Computed values

When VRh2Zn (space group Fm-3m) is calculated with r2SCAN, the mean Bader charge (V) is 1.26 e, the mean Bader charge (Rh) is -0.80 e and the mean Bader charge (Zn) is 0.34 e. When tetragonal Zr-Rh-Zn-In compound ZrRh$_4$Zn$_2$In (space group P4/mmm, tetragonal) is calculated with r2SCAN, the mean Bader charge (Zr) is 1.73 e, the mean Bader charge (Rh) is -0.77 e, the mean Bader charge (Zn) is 0.35 e and the mean Bader charge (In) is 0.68 e. We ran r2SCAN on monoclinic Hf-Co-Ni compound Hf$_2$CoNi$_6$ (space group C2/m, monoclinic) and found that its mean Bader charge (Hf) is 1.65 e, its mean Bader charge (Co) is -0.29 e and its mean Bader charge (Ni) is -0.50 e. We ran r2SCAN on rhombohedral Nb$_3$Si(PO$_4$)$_6$ (space group R3, rhombohedral) and found that its mean Bader charge (Nb) is 2.92 e, its mean Bader charge (Si) is 3.41 e, its mean Bader charge (P) is 3.93 e and its mean Bader charge (O) is -1.49 e.